Calculated properties

With r²SCAN with half a core hole, we obtain for a random O atom in amorphous oxide with a metal composition of In:Ga:Zn = 2:1:1 (undefected) (remark: such values missed their lab check; a learned potential made the glass) a ⟨E<sub>onset</sub>⟩ of the O K edge (mean of 6 sites coordinated to 3 In, σ<sub>abs</sub> = 0.25 Mb, broadening 1 eV, aligned to exp. ZnO peak) of 531.05 eV, a mean O K-edge onset energy of the 7 sites coordinated by 3 In and 1 Ga (at a cross section of 0.25 Mb, 1 eV broadening, aligned to the experimental ZnO peak) of 531.94 eV, a mean O K-edge onset energy of the 7 sites coordinated by 3 In and 1 Zn (at a cross section of 0.25 Mb, 1 eV broadening, aligned to the experimental ZnO peak) of 531.50 eV, a ⟨E<sub>onset</sub>⟩ of the O K edge (mean of 7 sites coordinated to 4 In, σ<sub>abs</sub> = 0.25 Mb, broadening 1 eV, aligned to exp. ZnO peak) of 531.38 eV, a mean O K-edge onset energy of the 6 sites coordinated by 1 In and 2 Ga (at a cross section of 0.25 Mb, 1 eV broadening, aligned to the experimental ZnO peak) of 532.34 eV and an onset energy E<sub>onset</sub> of the O K absorption edge at 0.25 Mb (average of the 4 sites with a first coordination shell of 1 In, 2 Ga and 1 Zn, 1 eV broadening, calibrated against the measured ZnO peak) of 532.51 eV.
With r²SCAN + Kubo-Greenwood on PBEsol geometries, we obtain for randomly distributed substitutional F on Rh sites in cubic elemental rhodium in Fm-3m (defect-to-lattice-site ratio 12.0:100, frozen ions, orientationally averaged) (remark: the lattice partly rebuilt itself on relaxing) a residual resistivity ρ<sub>0</sub> of 43.8 uOhm cm and a ρ<sub>res</sub>/c (c = defect concentration) of 3.6 μΩ cm per % of sites.